Calculated properties

* Pd2S (P-4m2), spin polarization neglected: r2SCAN+rVV10 density 8.19 g/cm³, cohesive energy 4.15 eV/atom, states at Fermi level 0.216 per eV per atom
* Ag2HgSiS4 (I-4): G0W0 with spin-orbit coupling calculated band gap 2.0 eV
* YPtCrO5 (Pbam): r2SCAN+U calculated least direct gap 1.76 eV
* Mn3Fe3Si2B (P-62m): r2SCAN volume 11 Å³ per atom
* LaBiO2 (Cccm): r2SCAN+rVV10 calculated band gap 0.0 eV
* Fe3Al2Si (P-3m1): r2SCAN density 6.17 g/cm³, energy above competing phases 66 meV/atom, cohesive energy 4.51 eV/atom, states at Fermi level 0.46 per eV per atom
* ReO2 (Pbcn): r2SCAN+rVV10 shear modulus 168 GPa, Young's modulus 425 GPa
* Cu2IrO4 (P2/m): r2SCAN energy of formation -0.6 eV per atom